1. CuGa₅O₈ (space group F4̄3m), Cu interstitial: DFT (r2SCAN) volume change on inserting one Cu atom 18.6 Å3, change in total magnetic moment of the cell on adding one Cu atom 0.98 μB
2. Fe5Co (space group Cmmm), interstitial Cu: DFT (r2SCAN) volume change on inserting one Cu atom 22.3 Å3, change in total magnetic moment of the cell on adding one Cu atom 0.89 μB
3. TiW3 (space group Fm-3m), interstitial Cu: DFT (r2SCAN) volume change on inserting one Cu atom 19.6 Å3, change in total magnetic moment of the cell on adding one Cu atom 0.00 μB
4. ScNbP (space group Pnma), interstitial Cu: DFT (r2SCAN) volume change on inserting one Cu atom 15.9 Å3, change in total magnetic moment of the cell on adding one Cu atom 0.00 μB
5. monoclinic gallium sesquisulfide (space group Cc), interstitial Cu: DFT (r2SCAN) volume change on inserting one Cu atom 11.1 Å3, change in total magnetic moment of the cell on adding one Cu atom 0.00 μB
6. La₉Ni₅O₁₉ (space group Fmm2), interstitial Cu: r2SCAN+U volume change on inserting one Cu atom 6.6 Å3, change in total magnetic moment of the cell on adding one Cu atom 0.33 μB
7. SrNb₈O₁₄ (space group Pbam), interstitial Cu: DFT (r2SCAN) volume change on inserting one Cu atom 10.8 Å3, change in total magnetic moment of the cell on adding one Cu atom 0.00 μB
8. rutile stannic oxide, interstitial Cu: DFT (r2SCAN) volume change on inserting one Cu atom 16.0 Å3, change in total magnetic moment of the cell on adding one Cu atom 0.00 μB
9. BaSrO₂ (space group R3̄m), interstitial Cu: DFT (r2SCAN) volume change on inserting one Cu atom 17.4 Å3, change in total magnetic moment of the cell on adding one Cu atom 0.00 μB
10. Hg₂SnSiP₄ (space group I4̄), interstitial Cu: DFT (r2SCAN) volume change on inserting one Cu atom 20.4 Å3, change in total magnetic moment of the cell on adding one Cu atom 0.00 μB
11. In₄As₃P (space group P4̄3m), interstitial Cu: r2SCAN+rVV10 volume change on inserting one Cu atom 14.1 Å3, change in total magnetic moment of the cell on adding one Cu atom 0.00 μB
12. Pt13B2 (space group P-1), interstitial Cu: DFT (r2SCAN) volume change on inserting one Cu atom -0.6 Å3, change in total magnetic moment of the cell on adding one Cu atom 0.00 μB
13. trinickel boride (Ni₃B) (space group Pnma), interstitial Cu: DFT (r2SCAN) (remark: with one B atom pushed out of its site) volume change on inserting one Cu atom 15.3 Å3
14. wurtzite indium(III) phosphide, interstitial Cu: DFT (r2SCAN) volume change on inserting one Cu atom 14.7 Å3, change in total magnetic moment of the cell on adding one Cu atom 0.00 μB
15. MgZn4Te5 (space group P3m1), interstitial Cu: r2SCAN+rVV10 volume change on inserting one Cu atom 16.1 Å3, change in total magnetic moment of the cell on adding one Cu atom 0.00 μB
16. B2 MnNi (space group Pm3̄m), interstitial Cu: DFT (r2SCAN) volume change on inserting one Cu atom 19.9 Å3, change in total magnetic moment of the cell on adding one Cu atom -3.32 μB